Simulation summary

The reaction O-H* + SiH2(NEt2)2 → O-SiH(NEt2)2* + H2 (SiH2(NEt2)2 = bis(diethylamino)silane) on methylated amorphous SiO2 (a model of SiOCH), with 2.8 Si-CH3 and 1.4 OH per nm² (1.45 nm² cell, gas at 10 Pa) was studied in transition-state theory on optB88-vdW//r2SCAN+rVV10 (remark: r2SCAN+rVV10 missed its lab check on sticking probabilities; one patch of a glass that a learned potential made; the slab may have a lower form; with estimated vibrations), where its log10 of the net rate per site in s⁻¹ at 150 °C, ignoring competing reactions equals -7.0, its log10 of the net rate per site in s⁻¹ at 250 °C, ignoring competing reactions equals -6.3, its log10 of the net rate per site in s⁻¹ at 350 °C, ignoring competing reactions equals -5.8 and its log10 of the net rate per site in s⁻¹ at 450 °C, ignoring competing reactions equals -5.5.